First-principles data

With BLYP, we obtain for Na7Co2O6 in C2/c a Co spin moment of 2.35 Bohr magnetons and an O spin moment of 0.27 Bohr magnetons.